First-principles data

HSE06-D3(BJ)//r2SCAN+rVV10 with a ωB97M-V cluster correction run on dimerized Si0.5Ge0.5(100)-(2×1) with all dimer atoms singly capped by hydrogen, etch step (*Si)2SiH2 → the surface without it + SiH2(g) (SiH2 leaving; once the site has reacted with 1 H2), reacting Si initially bonded to two H (1.49, 1.49 Å) and two Si (2.35, 2.35 Å), breaking the 2.35 Å bond, cell area 1.22 nm² (remark: r2SCAN+rVV10 missed its lab check on desorption; one random arrangement of the alloy) finished: reaction energy (to the separated products) = 4.85 eV
r2SCAN+rVV10 run on clean Ru(0001) surface, band of the skeletal bend at N bonded to two C and two Ru (mixed with the antisymmetric Ru-N stretch of N bonded to two C and two Ru; skeletal bend at Ru bonded to N and 9 Ru; the lower in wavenumber of 2 such; one mode per cell) at the reacting site after the step Ti(NMe2)4 → Ti(NMe2)3* + NMe2*, lateral cell size 1.0 nm² (remark: the product may have lower forms) finished: share of the named motion in the band = 45 %
DFT-PBEsol run on α-cristobalite SiO2(101) surface with 4.9 single silanol groups per nm², band of the O-H stretch of hydrogen-bonded OH bonded to Ge (the higher in wavenumber of 2 such; one mode per cell) at the reacting site before the step Ge-O-H* + HfCl4 → Ge-O-HfCl3* + HCl (earlier: GeCl4 binds at O-H and loses Cl as HCl, then H2O replaces the grafted group's Cl with OH, releasing HCl (three times)), lateral cell size 1.6 nm² finished: mean length of the stretching bonds = 0.996 Å
PBE0-D3(BJ)//ωB97X-D3(BJ) run on gas-phase conversion of Ru(dmbd)(CO)2 into RuH(dmbd)(PH2)(CO)2 through oxidative addition of PH3, dmbd: 2,3-dimethylbutadiene (remark: the same calculation in ωB97M-V missed its lab check on activation energies; a lower saddle may exist) finished: transition-state enthalpy at 298 K (relative to the separated reactants, singlet path, step 2 of 2) = -48.8 kJ/mol
r2SCAN+rVV10//rev-vdW-DF2 run on reaction Al(acac)I* → Al(acac)* + I* on Al/Cu-terminated η2-CuAl(001) (axes b < c < a), acac: acetylacetonate (remark: this method puts whole depositions too far uphill) finished: reaction energy (each species adsorbed separately) = 0.60 eV
HSE06 on r2SCAN geometries run on SiC in F-43m, Ga on Si's site at the C core of the 90° Shockley partial, Burgers vector 1/6⟨112⟩, line along ⟨110⟩, glide plane (111), core structure: glide set, with the double-period reconstruction, one defect per 12.3 Å of line (remark: not checked against measurements) finished: most stable charge state (at the core, Fermi level at mid-gap) = -1 e, most stable charge state (in the bulk, Fermi level at mid-gap) = -1 e, transition level above the bulk valence band (0/-1, at the core) = 0.70 eV, transition level above the bulk valence band (0/-1, in the bulk) = 0.25 eV
DFT (r2SCAN) run on In-Ga-Zn oxide (amorphous, 1:3:6 metal atomic ratio), Zn atom (bonded to 3 O; to 4 O without the defect; 1.81 Å from the defect) at an O vacancy with one H 2.9 Å away (charge -1; as H on metal; the missing O was bonded to 1 Ga and 2 Zn; the metals nearest to the vacant site are Ga at 1.5 Å, Zn at 1.7 Å, Zn at 1.8 Å, Zn at 2.7 Å and Ga at 3.3 Å) (remark: such values missed their lab check; a learned potential made the glass; metals trap two of the electrons, and in HSE06 such forms are almost never as stable as charge +1) finished: quadrupole coupling C_Q of ⁶⁷Zn = -33.8 MHz, field-gradient asymmetry η = 0.77
PBEsol ΔSCF on r2SCAN+rVV10 geometries run on hydroxylated (-111) surface of monoclinic ZrO2 with 4.5 bridging OH groups per nm², C atom (in C9H17N2O3Zr; bonded to 3 H and N; one of 3 alike) of the adsorbed product of the step O-Zr(C5H5)(NMe2)2* + O3 → O-Zr(C5H5)(NMe2)(NMeCH2-OOOH)* (earlier: ZrCp(NMe2)3 binds at O-H and loses NMe2 as HNMe2), coverage = 0.75/nm2 (remark: not checked against measurements; the product may have lower forms) finished: core-level C 1s binding-energy shift (relative to C bonded to 3 H and N in gaseous ZrCp(NMe2)3) = -0.90 eV
HSE06-D3(BJ)//r2SCAN+rVV10 run on I-terminated Si(100)-(2×1), one I per dimer atom, etch step (*Si)2(*SiI)SiI → the surface without it + SiI2(g) (SiI2 leaving, with its neighbour's I), lateral cell area of 1.18 nm² (remark: not checked against measurements; for the first to leave a perfect terrace; includes the strain of a crowded layer; the product is barely a minimum) finished: reaction energy (to the adsorbed products, before desorption) = 4.56 eV
DFT (r2SCAN) run on dangling bond on a Ga atom back-bonded to two Sb and one O, near the interface between Al2O3 and GaSb(001) terminated by Ga, 0.2 Å into the GaSb from interface 1, the upper cation-terminated (001) face of GaSb against Al2O3, total charge 0, reaction: Ga• + H2O → Ga-OH + H (remark: one path at one site in one model; more than one step, with one saddle converged; the released atom ends up bonded, not free; the reactants have a lower arrangement; the products have a lower arrangement; only H's modes are counted, with one too many at the saddle; not checked against measurements) finished: zero-point correction to the forward barrier (with hydrogen) = -0.159 eV, zero-point correction to the forward barrier (with deuterium) = -0.113 eV, zero-point correction to the reverse barrier (with hydrogen) = -0.029 eV, zero-point correction to the reverse barrier (with deuterium) = -0.021 eV, zero-point correction to the reaction energy (with hydrogen) = -0.130 eV, zero-point correction to the reaction energy (with deuterium) = -0.092 eV
RPBE//rev-vdW-DF2 run on CH3 adsorbed on Al-terminated γ-TiAl(110) precovered with 7.3 Br per nm², 1.37 nm² cell (remark: the same calculation in rev-vdW-DF2 missed its lab check on clean surfaces; the surface itself rearranges; an adsorbed state may be short-lived; the layer has a lower arrangement that the search missed; may include a further rebuilding of the surface) finished: adsorption energy (negative if bound) = -1.68 eV
HSE06 on r2SCAN geometries run on In-Ga-Zn oxide (amorphous, 3:1:1 metal atomic ratio), O atom (bonded to 4 In at 2.07 to 2.28 Å), quenched structure 8, no defects (remark: such values missed their lab check; a learned potential made the glass) finished: quadrupole coupling C_Q of ¹⁷O = -3.04 MHz
PBEsol on HSE06 geometries run on ferroelectric orthorhombic hafnium dioxide, carbon-on-oxygen substitution next to a lanthanum-on-hafnium substitution, charge 0, spin 1/2, on the O site with 4 Hf at a mean 2.18 Å, about C1 symmetry, nucleus: O with 1 C at 1.41 Å and 3 Hf at 2.27 to 2.32 Å, 1.41 Å from the atom with the most spin (remark: the electron may be partly the host's own) finished: isotropic ¹⁷O hyperfine coupling a = -5.37 MHz, axial ¹⁷O hyperfine coupling b (A∥ = a + 2b) = -21.8 MHz, quadrupole coupling eQVzz/h of ¹⁷O = -6.74 MHz, net spin on the atom (in its Voronoi cell) = 0.135 electrons
r2SCAN+rVV10 run on amorphous carbon-doped silicon oxide (SiCOH) with a methyl/Si molar ratio of one third (represented by Si30C10O55H30), reaction Si-O + H2S → Si-SH + H-O of one molecule with one Si-O bond, one bond selected for low E_TS, r = 1.63 Å, CN(attacked Si) = 4 O, CN(leaving O) = 2 Si, θ(Si–O–Si) = 126° (remark: this method missed its lab check on reaction energies; the glass is a bond-switching model) finished: reaction energy (from the free gas and the empty glass, negative if favourable) = 0.56 eV
r2SCAN+rVV10//rev-vdW-DF2 run on SiH3CH3* dissociation to CH3* and SiH3* on the mixed Ni/Si termination of NiSi(010) (b < a < c setting) (remark: not checked against measurements; a pose with a barely broken bond is lower) finished: reaction energy (each species adsorbed separately) = -0.59 eV
r2SCAN on HSE06 geometries run on tetragonal zirconium(IV) silicate (ZrSiO4) in I4_1/amd, fluorine-on-oxygen substitution next to a phosphorus-on-silicon substitution, charge -1, spin 1/2, about C1 symmetry, nucleus: Si with 4 O at 1.60 to 1.63 Å, 3.65 Å from the atom with the most spin (remark: this charge is never the stable one) finished: net spin on the atom (in its Voronoi cell) = 0.004 electrons
RPBE on r2SCAN+rVV10 geometries run on shorted capacitor of tetragonal (P42/nmc) Hf0.5Zr0.5O2 (100) between O-ended RuO2(100) electrodes, 8 cation planes thick, ordered alloy, clamped to the polar phase's lattice, pseudocubic indices, fourfold axis in the plane along the polar phase's long axis, rutile RuO2 strained to fit the film, abrupt single-domain model (remark: not checked against measurements; an electrode reconstructed; an energy is sensitive to spin; the reference film became distorted at an interface) finished: energy relative to the same capacitor with a polar film = -5 meV per formula unit, part of the energy relative to the polar capacitor that comes from the two interfaces and the field = -0.67 J/m²
r2SCAN + T-matrix and Boltzmann transport run on C in Fd-3m, La on C's site, neutral, 1 unpaired electron, 1e20 defects/cm³ (remark: this method missed its lab check; leaves out scattering by the defect's spin or reorientation; rough, as its electronic state depends on the k-points; the force constants are rough) finished: mean phonon-defect scattering rate (4 THz) = 200 ns⁻¹, mean phonon-defect scattering rate (6 THz) = 510 ns⁻¹, mean phonon-defect scattering rate (8 THz) = 71 ns⁻¹, mean phonon-defect scattering rate (12 THz) = 83 ns⁻¹, mean phonon-defect scattering rate (16 THz) = 160 ns⁻¹, mean phonon-defect scattering rate (24 THz) = 170 ns⁻¹
r2SCAN on r2SCAN+rVV10 geometries run on clean Cu(111) surface, surface Cu atom (bonded to 9 Cu, and to C of the adsorbate; level with the adsorbate-free surface's top heavy atom; one of 3 alike) beside the adsorbed product of the step Ni(CO)4 → Ni(CO)3* + CO*, coverage = 1.14/nm2 (remark: the product may have lower forms) finished: Bader charge of Cu (ground state) = 0.10 e, Bader charge of Cu (with the core hole, counting its charge) = 0.57 e
r2SCAN on HSE06 geometries run on rock-salt magnesium monoxide, cadmium-on-magnesium substitution, charge +1, spin 1/2, about D2h symmetry, nucleus: O with 5 Mg at 2.09 to 2.15 Å and 1 Cd at 2.17 Å, 3.04 Å from the atom with the most spin, mean of 2 alike finished: quadrupole coupling eQVzz/h of ¹⁷O = -3.80 MHz, net spin on the atom (in its Voronoi cell) = 0.139 electrons
PBEsol + non-self-consistent spin-orbit coupling on rescaled r2SCAN geometries run on tetragonal tungsten silicide (WSi2) in I4/mmm, freestanding 1.14 nm (110) film, thickness: 5 atomic layers, adsorbate: O (ordered, top side only), coverage: 5.6 atoms/nm² finished: density of states at the Fermi level (per atom of the conductor) = 0.488 states/(eV atom)
PBE0-D3(BJ) on r2SCAN+rVV10 geometries run on non-crystalline GeSe2, one HF molecule (remark: not checked against measurements; a learned potential made the glass) finished: solution energy at the lowest site (from the free gas, negative if bound, median over 5 cells) = -0.39 eV
PBEsol ΔSCF on r2SCAN+rVV10 geometries run on hydroxylated α-Al2O3(0001), with 15.3 bridging OH per nm², O atom (bonded to C and Al; accepting an H bond from O; one of 3 alike) of intact adsorbed Al(OMe)3, coverage 0.73 per nm² (remark: not checked against measurements) finished: core-level O 1s binding-energy shift (relative to O bonded to C and Al in gaseous Al(OMe)3) = -1.57 eV
binary-encounter-Bethe (BEB) theory on G0W0 levels//ωB97X-D3(BJ) run on gaseous MgMe, name: methylmagnesium (remark: not checked against measurements) finished: total electron-impact ionization cross section at 8 eV = 0.361 Å², total electron-impact ionization cross section at 10 eV = 1.02 Å², total electron-impact ionization cross section at 12 eV = 1.85 Å², total electron-impact ionization cross section at 15 eV = 3.09 Å², total electron-impact ionization cross section at 20 eV = 4.78 Å², total electron-impact ionization cross section at 30 eV = 6.59 Å²